When rhombohedral Ni₃AgAu₂In₆ (R3̄, rhombohedral) (biaxially strained by +1.5% in the (0001) plane) is calculated with r2SCAN (remark: without LO-TO splitting), the maximum zone-center phonon frequency (no LO-TO splitting) is 227 cm-1.

When CaMgSe2 (R-3m) is calculated with PET-OMat-S+D3(BJ) (machine-learned potential) (remark: without LO-TO splitting), the maximum zone-center phonon frequency (no LO-TO splitting) is 294 cm-1.

We ran LDA on monoclinic CsSnH₂Br (Cm, monoclinic) (remark: without LO-TO splitting) and found that its maximum zone-center phonon frequency (no LO-TO splitting) is 1512 cm-1.

We ran r2SCAN on tetragonal SrMoSe₄ (I4₁/a, tetragonal) (remark: without LO-TO splitting) and found that its maximum zone-center phonon frequency (no LO-TO splitting) is 352 cm-1.